Calculated properties

1. Si(100)-2×1 fully covered by Br-Si-Si-Br dimers, one impact of a neutral 75 eV Ar atom, perpendicular impact 0.1 Å from the topmost atom (Br), trajectory 0.10 Å from Br at +2.1 Å relative to the top and 0.70 Å from Si at the top, substrate T = 0 K, depth referenced to the highest host atom, negative values above it: r2SCAN molecular dynamics (remark: the slab is thin for this impact; one trajectory, not a mean) depth coordinate of the projectile at time 0.7 fs -5.97 Å, depth coordinate of the projectile at time 4.1 fs -5.32 Å, depth coordinate of the projectile at time 7.5 fs -4.67 Å, depth coordinate of the projectile at time 11 fs -4.02 Å, depth coordinate of the projectile at time 14.8 fs -3.39 Å, depth coordinate of the projectile at time 16.6 fs -3.21 Å
2. polar o-phase (Pca21) ZrO2 (011) film with 8 layers of metal ions and vacuum on both sides, polar axis ∥ c, double-sided HCl adsorption at 3 per 38 Å² per face: r2SCAN+rVV10 (remark: not checked against measurements; it may have no barrier to the lower form; only metastable) relative change in interlayer spacing from the bulk value for cation layers 1 and 2 (layer 1 at the positive face of the polarisation) -3.7 %, relative change in interlayer spacing from the bulk value for cation layers 2 and 3 (layer 1 at the positive face of the polarisation) 1.7 %, relative change in interlayer spacing from the bulk value for cation layers 3 and 4 (layer 1 at the positive face of the polarisation) 1.7 %, relative change in interlayer spacing from the bulk value for cation layers 4 and 5 (layer 1 at the positive face of the polarisation) -0.7 %, relative change in interlayer spacing from the bulk value for cation layers 5 and 6 (layer 1 at the positive face of the polarisation) 3.0 %, relative change in interlayer spacing from the bulk value for cation layers 6 and 7 (layer 1 at the positive face of the polarisation) 2.4 %
3. amorphous SiO2 with a surface OH density of 4.1 nm⁻², reaction O-H* + Zr(NMe2)4 → O-Zr(NMe2)3* + HNMe2 (first ligand exchange), cell area 1.45 nm²: HSE06-D3(BJ)//r2SCAN+rVV10 (remark: r2SCAN+rVV10 missed its lab check on barriers; a higher saddle may lie on the way; a lower path may exist; one patch of a glass that a learned potential made; other bonds change too; the saddle covers only a later part of the step; the saddle covers only part of the step) reverse barrier from the adsorbed products 0.16 eV
4. undercoordinated Si site (three C neighbors, one dangling bond) to which S has been added near the boundary between SiO2 and the polar planes of 4H-SiC, depth 0.8 Å in the 4H-SiC, SiO2 on Si-face (0001), interface 1: HSE06 hybrid DFT (remark: one site in one model; the passivant also bonds to other atoms; its rebonding leaves an atom further out short of a bond) M_tot (spin) for charge state 0 1 Bohr magnetons, d_min of the S atom (bond to Si, q = 0) 2.238 Å, q_IAO(S), charge state 0 -0.27 e, Hirshfeld spin population of the most spin-polarized atom, C, charge state 0 0.62 Bohr magnetons
5. interstitial F near the a-HfO2/a-InGaZn4O7 interface, 1.9 Å into the amorphous InGaZn4O7 from interface 1, bonded to 2 Zn at charge -1, Fermi level at the VBM of amorphous InGaZn4O7, against F2 molecules: HSE06 hybrid DFT (remark: one site in one model; includes a wider rearrangement of the stack; the defect moves or rebonds away from this site; not checked against measurements) E_form(q = -1) 0.03 eV
6. second transition state in the aqueous cleavage of the Si-N bond of Si(NHSiH3)2(NH2)-NHSiH3 (a cluster model of silicon nitride) by two HF, 3 further explicit waters, etchant at 1 mol/L, its parts already together, associative path; at this point: 2 H transfers: ωB97M-V/SMD//B3LYP-D4 Si-N WBO (bond to leaving group) 0.63, IAO partial charge of the central Si 1.75 e, IAO charge q(N) of the leaving atom -1.10 e
7. m-HfO2, V_Hf–V_O, O site with 3 Hf ligands, mean bond length 2.08 Å, net spin moment 2 μB when the charge is +2 and 1 μB when it is +1: r2SCAN meta-GGA (remark: one charge would lose its carrier to a band; this method missed its lab check) (2+/1+) double donor level above the valence band -0.01 eV, (2+/1+) double donor level below the conduction band 4.59 eV
8. F interstitial in an amorphous In-Zn mixed oxide (In:Zn = 5:1 by moles of metal): DD-PBE0 (remark: a learned potential made the glass; not checked against measurements; a lower hop is often missed; one hop doesn't show how mobile it is) standard deviation across sites of the lowest single-hop activation energy of F, charge -1 0.47 eV
9. wurtzite-type ZnO containing Sc at 12.5% of cation sites and charge-balancing cation vacancies at 6.25% of cation sites, relaxed lattice parameters and positions (zero stress), one Zn39Sc6O48 SQS, no configurational averaging: r2SCAN meta-GGA (remark: the same calculation in r2SCAN+rVV10 missed its lab check) high-frequency dielectric constant perpendicular to the c axis 4.00, optical dielectric constant along the c-axis 4.06
10. the gas-phase protolysis B(CH3)2(NH2) + NH3 → B(CH3)(NH2)2 + CH4: transition-state theory with Eckart tunneling on PW6B95-D3(BJ)//ωB97X-D3(BJ) (remark: the same calculation in ωB97M-V missed its lab check on rates) log10(k∞/cm³ molecule⁻¹ s⁻¹) at 100 °C -36.8, log10(k∞/cm³ molecule⁻¹ s⁻¹) at 200 °C -32.0, log10(k∞/cm³ molecule⁻¹ s⁻¹) at 300 °C -28.7, log10(k∞/cm³ molecule⁻¹ s⁻¹) at 400 °C -26.3
11. hydroxylated alpha-Al2O3 (0001) surface with 15.3 bridging OH groups per square nanometre, reaction O-H* + SbCl3 → O-SbCl2* + HCl (first ligand exchange), 1.37 nm² supercell: transition-state theory on rev-vdW-DF2//r2SCAN+rVV10 (remark: r2SCAN+rVV10 missed its lab check on barriers; a higher saddle may lie on the way) log10 of the gas-surface reaction rate in s⁻¹ per free site at a reactant gas pressure of 1 Torr and 100 °C 2.8, log10 of the gas-surface reaction rate in s⁻¹ per free site at a reactant gas pressure of 1 Torr and 200 °C 2.4, log10 of the gas-surface reaction rate in s⁻¹ per free site at a reactant gas pressure of 1 Torr and 300 °C 2.2, log10 of the gas-surface reaction rate in s⁻¹ per free site at a reactant gas pressure of 1 Torr and 400 °C 2.1, base-10 logarithm of the rate constant (s⁻¹) at 100 °C, with the adsorbed state as the initial state 3.2, base-10 logarithm of the rate constant (s⁻¹) at 200 °C, with the adsorbed state as the initial state 5.2
12. O-covered Mo(110) (0.50 ML, threefold sites, 2×1), C atom (in C8H21N2Si; bonded to N and 3 C; one of 2 alike) of reacted SiH2(NHtBu)2 (split into C8H21N2Si (on O) and H (on Mo)), θ = 0.55 nm⁻²: r2SCAN ΔSCF on r2SCAN+rVV10 geometries (remark: its lab check passed, but had no case like this; other products may be lower) C 1s core-level binding energy (CLBE, Fermi-level reference, aligned to one measured peak) 286.33 eV
13. second transition state of F⁻ attack on the GeO2 model cluster Ge(OH)3-OGe(OH)3 in aqueous solution (Ge–O cleavage pathway), 1 further explicit water, etchant at 1 mol/L, associative path; at this point: Ge-O breaks: ωB97M-V/SMD//B3LYP-D4 Ge-O WBO (bond to leaving group) 0.10, IAO partial charge of the central Ge 1.80 e, IAO charge q(O) of the leaving atom -1.01 e
14. calcium and hafnium co-doped zinc blende Al0.67Sc0.33N, 8.33 at.% Ca and 8.33 at.% Hf on the cation sublattice, relaxed lattice parameters and positions (zero stress), one Al24Sc16Hf4Ca4N48 SQS, no configurational averaging: DFT (PBEsol) (remark: not checked against measurements) cell length a 4.645 Å
15. AlN(10-10), with one F on each top Al and one H on each top N, N atom (bonded to 2 C and Hf; one of 3 alike) of intact adsorbed Hf(NMe2)4, θ = 1.08 nm⁻²: HSE06 ΔSCF on r2SCAN+rVV10 geometries (remark: not checked against measurements) ΔEB(N 1s) vs. N bonded to 2 C and 1 Hf in Hf(NMe2)4(g) 0.64 eV
16. the reaction CH3CH(CH3)OH* → CH3C(CH3)OH* + H* on Ir(111) precovered with 1.9 (Cp) per nm², 1.61 nm² cell: rev-vdW-DF2 (remark: this method missed its lab check on clean surfaces' barriers; the layer has a lower arrangement that the search missed; any barrier to entering the layer is left out) saddle-point energy with respect to the gaseous reactant 0.11 eV
17. a-InGaZnO (In:Ga:Zn = 1:2:1), Ga atom (bonded to 4 O; to 5 O without the defect; 2.33 Å from the defect) at an O vacancy (charge 0; the missing O was bonded to 1 In and 3 Ga; nearest metals Ga at 1.4 Å, In at 2.0 Å, Ga at 2.3 Å, Ga at 2.6 Å and Ga at 3.5 Å): r2SCAN meta-GGA (remark: such values missed their lab check; a learned potential made the glass) ⁷¹Ga C_Q -7.8 MHz, quadrupole asymmetry parameter η 0.65
18. thermal CoSi2 ALD cycle Co(iPr-DAD)2/purge/SiH2I2/purge on Co/Si-terminated CoSi2(110), doses: 10 Pa for 2 s then 100 Pa for 10 s, with 5 s purges, iPr-dad: 1,4-diisopropyl-1,4-diazabutadiene: a mean-field microkinetic model on optB88-vdW//rev-vdW-DF2 (worse than guessing on published processes) (remark: this model missed its lab check; the model has no sink for the precursor's carbon, so any that stays limits growth; some by-products' volatility is assumed; no growth of CoSi2, with solid C favoured; that may be false, as this functional puts deposition too far uphill) net Co GPC at 200 °C 0.00 atoms/nm², net Si GPC at 200 °C 0.00 atoms/nm², net Co GPC at 300 °C 0.00 atoms/nm², net Si GPC at 300 °C 0.00 atoms/nm², net Co GPC at 400 °C 0.00 atoms/nm², net Si GPC at 400 °C 0.00 atoms/nm²
19. CTa (Fm-3m, cubic), unsupported nanowire of diameter 0.61 nm with its axis along [111], made, 20 atoms per unit cell, composition Ta10C10: r2SCAN meta-GGA (remark: magnetic here, unlike the bulk, perhaps spuriously) average bond length change upon relaxation from the ideal cut -5.3 %, largest center-to-center distance between atoms across the nanowire 5.1 Å
20. interstitial Ru in amorphous As2Se3, mean over the most stable site of each cell: PBEsol on r2SCAN geometries (remark: not checked against measurements; a learned potential made the glass; charge or spin leaves the guest in some cells; the guest binds to a flaw of the glass in some cells; this method may prefer other sites) (2+/0) transition level above the valence band 0.26 eV
21. zinc-blende InP (F-43m, cubic), P_In–Se_P, charge +1, C3v symmetry, local vibrational mode: the 3rd highest of 5, mostly of atoms other than the defect's P, 2-fold degenerate, in a phonon gap: r2SCAN meta-GGA squared amplitude of the normalised mass-weighted eigenvector on a nearby P atom (4th largest value among 4 such atoms) 0.03
22. hexafluorobutadiene adsorbed on fluorinated rutile SnO2(110), with 4.7 terminal F and 4.7 bridging F per nm², molecularly adsorbed at 0.78 per nm²: RPBE-D3//r2SCAN+rVV10 (remark: not checked against measurements; the gap nearly closes, so it's sensitive to the cell and method; depends on the slab's thickness) adsorbate binding energy Eb (more negative = stronger binding) -0.67 eV
23. GeSe2 in the amorphous state, reaction Ge-Se + HCl → Ge-Cl + H-Se of one molecule with one Ge-Se bond, one bond chosen for product stability, 2.4 Å long, coordination 4 Se at the attacked Ge and 2 Ge at the leaving Se, angle at that Se 79°: r2SCAN on r2SCAN+rVV10 geometries (remark: not checked against measurements; a learned potential made the glass) relative energy ΔE of the reactant complex (free gas + empty glass = 0) -0.18 eV
24. Si2W (I4/mmm, tetragonal), vacancy-assisted potassium migration, occupying the Si lattice site, associated with a missing Si atom: optB86b-vdW on r2SCAN geometries (remark: not checked against measurements; activation energies built on it missed their lab check) barrier to migration parallel to the (001) plane 1.39 eV, upper bound on the barrier to 3D long-range migration, Em 2.10 eV, energy of the highest solute–vacancy exchange transition state above the lowest-energy solute–vacancy pair 0.34 eV